First-principles data

amorphous Ga-Zn oxide (Ga:Zn = 1:2), O atom (neighbours Ga at 1.91 Å (which has 4 O), Zn at 1.94 Å (4 O), Zn at 1.99 Å (3 O), Zn at 2.04 Å (4 O); 2.54 Å from the defect) at interstitial H (charge -1; as H on metal; nearest metals Zn at 1.7 Å, Zn at 1.7 Å, Zn at 2.6 Å, Ga at 2.7 Å and Zn at 2.7 Å) by LAK ΔSCF on r2SCAN geometries (remark: not checked against measurements; a learned potential made the glass; usually not the lowest form at this charge; without the cell's charged background, about 0.2 eV higher per unit of positive charge) => O 1s core-level binding energy shift relative to the O average in the defect-free film -0.21 eV
heterostructure of SiO2 on 4H-SiC with (11-20) substrate orientation, O atom (bonded to 2 Si at 1.61 to 1.62 Å with an angle of 116°; 4.1 Å from the defect's centre; 1.4 Å into the amorphous SiO2 from the interface) at Si on C's site (charge 0; 2.0 Å into the 4H-SiC from the interface) in a stack by PBEsol ΔSCF on HSE06 geometries (remark: atoms' shifts narrowly missed their lab check; one small model of the interface) => oxygen 1s binding energy minus its average over the interior of the amorphous SiO2 lacking the defect -0.86 eV, initial-state term of the O 1s XPS chemical shift, measured from the mean peak position within the amorphous SiO2 layer of the model without the defect -0.25 eV, final-state contribution to the O 1s core-level shift relative to the mean line inside defect-free amorphous SiO2 -0.61 eV
SiO2 on the polar planes of GaN, O atom (bonded to 4 Ga at 1.91 to 2.08 Å; 0.2 Å from the defect's centre; 1.4 Å into the GaN from the interface at the Ga face (0001) of GaN) at an N vacancy (charge +3; 1.3 Å into the GaN from the interface at the Ga face (0001) of GaN) in a stack by HSE06 ΔSCF (remark: atoms' shifts narrowly missed their lab check; one small model of the interface; includes a wider rearrangement of the stack; atoms move off their sites; not converged with the cell's size) => XPS binding-energy shift of O 1s from the same atom's defect-free value 2.89 eV
non-crystalline In-Ga oxide of metal composition In:Ga = 1:2, O atom (neighbours Ga at 1.88 Å (which has 4 O), Ga at 1.96 Å (6 O), Ga at 2.12 Å (4 O), In at 2.24 Å (6 O); 2.52 Å from the defect) at an O vacancy holding two H (charge 0; as two H on metals; the missing O was bonded to 3 Ga; nearest metals Ga at 1.9 Å, Ga at 2.3 Å, Ga at 2.4 Å, Ga at 2.9 Å and Ga at 3.0 Å) by LAK ΔSCF on r2SCAN geometries (remark: not checked against measurements; a learned potential made the glass) => O 1s core-level binding energy shift relative to the O average in the defect-free film -0.10 eV
α-cristobalite SiO2(101) with 4.9 single silanols per nm², O atom (in C4H11O2Si; bonded to C and Si; accepting an H bond from O) of the adsorbed product of the step O-Si(nPr)(OMe)2* + H2O → O-Si(nPr)(OH)(OMe)* + MeOH (earlier: Si(nPr)(OMe)3 binds at O-H and loses OMe as MeOH), coverage 0.61 per nm² by HSE06 ΔSCF on r2SCAN+rVV10 geometries (remark: not checked against measurements; the product may have lower forms) => core-level O 1s binding-energy shift (relative to O bonded to C and Si in gaseous Si(nPr)(OMe)3) 0.32 eV
amorphous In-Ga-Zn-O (In:Ga:Zn = 3:1:1), O atom (of a hydroxyl; neighbours Zn at 1.97 Å (which has 4 O), In at 2.17 Å (6 O), In at 2.60 Å (6 O); H at 0.975 Å; 0.98 Å from the defect) at interstitial H (charge -1; as a hydroxyl; nearest metals Zn at 2.4 Å, In at 2.6 Å, Ga at 2.6 Å, In at 2.7 Å and In at 2.9 Å) by HSE06 ΔSCF on r2SCAN geometries (remark: a learned potential made the glass; metals trap two of the electrons, and in HSE06 such forms are almost never as stable as charge +1; includes a lasting rearrangement of the glass; without the cell's charged background, about 0.2 eV higher per unit of positive charge) => O 1s core-level binding energy shift relative to the O average in the defect-free film 1.22 eV
all-amorphous Al2O3-on-In3GaZn2O8 stack, O atom (bonded to 3 Al at 1.77 to 1.87 Å; 2.5 Å from the defect's centre; 2.7 Å into the amorphous Al2O3 from the interface) at an O vacancy (charge 0; 3.3 Å into the amorphous Al2O3 from the interface) in a stack by PBEsol ΔSCF on HSE06 geometries (remark: atoms' shifts narrowly missed their lab check; one small model of the interface) => oxygen 1s binding energy minus its average over the interior of the amorphous Al2O3 lacking the defect 0.09 eV, initial-state term of the O 1s XPS chemical shift, measured from the mean peak position within the amorphous Al2O3 layer of the model without the defect 0.52 eV, final-state contribution to the O 1s core-level shift relative to the mean line inside defect-free amorphous Al2O3 -0.43 eV
non-crystalline Ga-Zn oxide of metal composition Ga:Zn = 5:1, O atom (of a hydroxyl; neighbours Ga at 1.91 Å (which has 5 O), Zn at 1.91 Å (4 O); H at 0.977 Å; 0.98 Å from the defect) at interstitial H (charge -1; as a hydroxyl; nearest metals Ga at 2.3 Å, Zn at 2.4 Å, Ga at 2.6 Å, Ga at 3.1 Å and Zn at 3.2 Å) by HSE06 ΔSCF on r2SCAN geometries (remark: a learned potential made the glass; metals trap two of the electrons; without the cell's charged background, about 0.2 eV higher per unit of positive charge) => O 1s core-level binding energy shift relative to the O average in the defect-free film 0.84 eV
magnesium oxide MgO, Na at the Mg position next to Sc at the Mg position (NaMg–ScMg), charge 0, atom: O with 4 Mg at 2.03 to 2.14 Å, 1 Sc at 2.08 Å and 1 Na at 2.24 Å, 2.1 Å from the defect by PBEsol ΔSCF on r2SCAN geometries (remark: such values missed their lab check) => O 1s BE shift vs. pristine crystal -0.05 eV
m-HfO2(001)/a-SiO2 heterostructure, O atom (bonded to 1 H at 0.96 Å, 1 Si at 1.69 Å and 1 Hf at 2.40 Å; bonded to the added H; 1.0 Å into the amorphous SiO2 from the interface) at an O vacancy with added 2 H (charge +4; 0.5 Å into the amorphous SiO2 from the interface) in a stack by PBEsol ΔSCF on HSE06 geometries (remark: atoms' shifts narrowly missed their lab check; one small model of the interface; atoms move off their sites; the passivant doesn't stay bonded at the defect; includes this model's interface dipole) => ΔEB(O 1s) relative to the average inside defect-free monoclinic HfO2 4.26 eV, initial-state part of the O 1s XPS chemical shift, measured from the mean line position within the monoclinic HfO2 with the defect absent 2.69 eV, final-state binding-energy shift ΔE_final of O 1s w.r.t. the interior average of pristine monoclinic-phase HfO2 1.57 eV
Hf0.5Zr0.5O2-on-SiO2 dielectric stack on the (001) surface of silicon, O atom (bonded to 2 Si at 1.62 to 1.69 Å with an angle of 140°; 3.4 Å from the defect's centre; 1.0 Å into the amorphous SiO2 from the Si/SiO2 interface at the channel's upper face) at a Si dangling bond (backed by three Si) (charge -1; 0.2 Å into the Si from the Si/SiO2 interface at the channel's upper face) in a stack by HSE06 ΔSCF (remark: atoms' shifts narrowly missed their lab check; one small model of the interface) => XPS binding-energy shift of O 1s from the same atom's defect-free value -0.55 eV
rutile GeO2 (space group P42/mnm, no. 136), O vacancy next to interstitial H (V_O–H_i), charge +1, atom: O with 3 Ge at 1.79 to 1.88 Å, 3.9 Å from the defect by r2SCAN ΔSCF (remark: such values missed their lab check; the H fills the vacancy) => O 1s BE shift vs. pristine crystal 0.78 eV, initial-state O 1s binding-energy shift with respect to the pristine crystal 0.64 eV, final-state contribution to the O 1s core-level shift relative to the perfect crystal 0.14 eV
β-Ga2O3, C at the O position next to Li at the Ga position (CO–LiGa), charge +2, on the O site with 3 Ga at 1.84 to 1.94 Å, the O site with 4 Ga at 1.87 to 2.07 Å and the Ga site with 6 O at 1.94 to 2.08 Å, atom: O with 1 C at 1.30 Å, 1 Ga at 2.01 Å and 1 Li at 2.25 Å, part of the defect by PBEsol ΔSCF on r2SCAN geometries (remark: such values missed their lab check) => O 1s core-level binding energy shift relative to the average over O sites in the perfect crystal 2.20 eV
non-crystalline Ga-Zn oxide of metal composition Ga:Zn = 1:1, O atom (neighbours Zn at 1.88 Å (which has 4 O), Zn at 1.96 Å (4 O), Zn at 1.97 Å (4 O), Zn at 2.04 Å (3 O); 3.03 Å from the defect) at interstitial H (charge -1; as H on metal; nearest metals Zn at 1.6 Å, Ga at 2.1 Å, Ga at 2.4 Å, Zn at 3.0 Å and Zn at 3.1 Å) by LAK ΔSCF on r2SCAN geometries (remark: not checked against measurements; a learned potential made the glass; usually not the lowest form at this charge; without the cell's charged background, about 0.2 eV higher per unit of positive charge) => O 1s core-level binding energy shift relative to the O average in the defect-free film -0.48 eV
baddeleyite-type HfO2, Ba at the Hf position next to interstitial Li (Ba_Hf–Li_i), charge -1, atom: O with 1 Li at 1.89 Å, 2 Hf at 1.95 to 2.06 Å and 1 Ba at 2.40 Å, 1.9 Å from the defect by HSE06 ΔSCF on r2SCAN geometries (remark: such values missed their lab check) => O 1s BE shift referenced to the same crystallographic site in the pristine host -0.48 eV, O 1s core-level binding energy shift relative to the average over O sites in the perfect crystal -0.74 eV
amorphous In-Ga-Zn-O (In:Ga:Zn = 1:2:1), O atom (neighbours Ga at 1.81 Å (which has 4 O), Ga at 1.86 Å (4 O), In at 2.21 Å (4 O); 2.58 Å from the defect) at an O vacancy holding two H (charge 0; as two H on metals; the missing O was bonded to 1 In, 1 Ga and 1 Zn; nearest metals Zn at 1.8 Å, Ga at 2.1 Å, In at 2.6 Å, Ga at 3.1 Å and Ga at 3.2 Å) by HSE06 ΔSCF on r2SCAN geometries (remark: not checked against measurements; a learned potential made the glass) => O 1s core-level binding energy shift relative to the O average in the defect-free film 0.09 eV